{"compound": "TaNb", "space_group": "R-3m, no. 166", "method": "HSE06", "volume per atom [Å³/atom]": 18.4}